Simulation summary

We ran HSE06 on Mg on Ga's site with added H near the interface of Al2O3 on Al0.25Ga0.75N(0001) (3.5 Å into the Al0.25Ga0.75N from interface 1, the Ga face, (0001), of Al0.25Ga0.75N against Al2O3) (remark: one site in one model; its depth differs with its charge; not checked against measurements) and found that its energy gained by binding H, relative to interstitial H 5.0 Å into Al0.25Ga0.75N, for E_F at the Al0.25Ga0.75N valence-band edge is 0.61 eV, its energy gained by moving H from an interstitial site 5.0 Å into Al0.25Ga0.75N to the bound site, E_F at the gap centre of Al0.25Ga0.75N is 1.41 eV and its H binding energy, interstitial reference 5.0 Å into the Al0.25Ga0.75N (positive = bound), n-type limit with E_F at the Al0.25Ga0.75N CBM is -0.22 eV.